Computed values

formula  space group  system  theory  remark  result
rhombohedral ordered Ga1.5Al0.5S3  R3, no. 146  -  DFT-PBEsol  -  orientationally averaged effective hole mass (harmonic average) 0.570 m_e; VRH shear modulus G 36.96 GPa; E_VRH 98.34 GPa; C11 162.6 GPa; C12 80.39 GPa
anhydrite II (CaSO4)  -  ε_biax = +1% in the (100) plane  DFT-PBEsol  doubtful  orientationally averaged effective hole mass (harmonic average) 3.530 m_e
wurtzite AlP  -  -3.6% biaxial strain in (11-20), no Poisson relaxation  DFT-r2SCAN  -  orientationally averaged effective hole mass (harmonic average) 0.524 m_e; strain energy per atom 39.02 meV atom⁻¹; mean biaxial stress (tension positive) -8.985 GPa
ordered Sn0.5Ge0.5Sb2Te4  -  nanosheet, in-plane strain: +2%, biaxial  DFT (LDA)  -  orientationally averaged effective hole mass (harmonic average) 0.375 m_e; strain energy per atom 6.269 meV atom⁻¹; average in-plane stress σ2D (+ tensile, − compressive) 2.147 N/m